First-principles data

LAK on r2SCAN geometries gives a Ga atom (bonded to 4 O; 3.19 Å from the defect) at an O vacancy (charge +2; the missing O was bonded to 1 Ga and 3 Zn; nearest metals Zn at 1.8 Å, Zn at 2.3 Å, Zn at 2.3 Å, Ga at 2.3 Å and Ga at 3.2 Å) in amorphous mixed oxide of indium, gallium and zinc in the atomic proportions 1:1:4 (remark: such values missed their lab check; a learned potential made the glass; includes a lasting rearrangement of the glass) a ⁷¹Ga quadrupole coupling C_Q (eQV_zz/h) of 12.1 MHz.

LAK on r2SCAN geometries gives a Zn atom (neighbours O at 1.90, 1.94 and 2.00 Å; nearest metal Ga at 2.85 Å; 1.85 Å from the defect) with the most spin in its sphere at an O vacancy (charge +1; the missing O was bonded to 1 Ga and 3 Zn; nearest metals Zn at 1.8 Å, Zn at 1.8 Å, Zn at 2.1 Å, Ga at 2.7 Å and In at 3.5 Å) in amorphous mixed oxide of indium, gallium and zinc in the atomic proportions 1:2:1 (remark: not checked against measurements; a learned potential made the glass; it may ionize in a larger cell; the isotropic part lacks core polarization; this form is never the stable one in HSE06) a ⁶⁷Zn Fermi contact coupling constant of 247 MHz, a principal ⁶⁷Zn hyperfine coupling constant of smallest magnitude of 235 MHz, an intermediate-magnitude ⁶⁷Zn A-tensor principal component of 240 MHz and a zinc-67 principal hyperfine parameter A of largest magnitude of 265 MHz.

RPBE//rev-vdW-DF2 gives the reaction MoCl* + H* → Mo* + HCl* on Si-terminated tetragonal MoSi2(112) (remark: no saddle was found on the path; the top lies below the separated reactants or products) a ΔE_max of the proposed path vs. separately adsorbed reactants of 2.33 eV.

DFT-HSE06 gives N on O's site in wurtzite ZnO (P63mc) (net spin 1 μB at charge 0 and 0 μB at charge -1) (remark: this level is far from its measurements; such energies were too low in their lab check) a vertical emission energy for radiative electron capture at charge state 0 of 0.41 eV, a Franck-Condon photoionization energy for electron release from charge -1 of 1.82 eV, a vertical PL energy, valence band hole captured by the defect at q = -1 of 0.73 eV and a vertical photoionization energy for hole emission from charge state 0 of 2.14 eV.

HSE06-D3(BJ)//r2SCAN+rVV10 gives the reaction Si-H* + Hf(NMe2)4 → Si-NMe2* + HfH(NMe2)3 (Hf(NMe2)4 = tetrakis(dimethylamido)hafnium) on 4H-SiC(0001), with one H on each top Si atom (0.98 nm² cell) (remark: r2SCAN+rVV10 missed its lab check on barriers; on the hexagonally stacked one of this polytype's two terraces) a reaction barrier from the adsorbed state of 1.93 eV and a saddle-point energy relative to the isolated reactants of 1.13 eV.

DFT-PBEsol predicts that P21/c Hf₀.₅Zr₀.₅O₂ with 9.38% of the cations replaced by Ca, charge-balanced by O vacancies at 4.69% site concentration (fully relaxed Zr₁₅Hf₁₄Ca₃O₆₁ supercell, one special quasi-random structure) (remark: not checked against measurements; a more distorted form of the stress-free polar phase is lower) has a ΔE vs. Pca2_1 of -53.5 meV per formula unit.

transition-state theory on HSE06-D3(BJ)//r2SCAN+rVV10 with a CCSD(T) cluster correction predicts that the reaction SbH3(g) → SbH2* + H* (dissociative adsorption) at the two atoms of one dimer (bare Si and bare Si) on otherwise H-terminated Si(001)-(2×1) (A = 2.36 nm² per surface cell) (remark: r2SCAN+rVV10 missed its lab check on barriers) has a log10 of the rate constant in s⁻¹ from the adsorbed state at 800 °C of 10.7 and a log10 of the rate constant in s⁻¹ from the adsorbed state at 1000 °C of 11.1.

HSE06-D3//r2SCAN+rVV10 predicts that SiMe3(NMe2) adsorbed on hydroxylated monoclinic HfO2(-111), with 2.3 terminal OH, 2.3 bridging OH and 2.3 H2O per nm² (coverage 0.76 per nm², intact) (remark: not checked against measurements) has an E_ads (negative for stable adsorption) of -0.91 eV.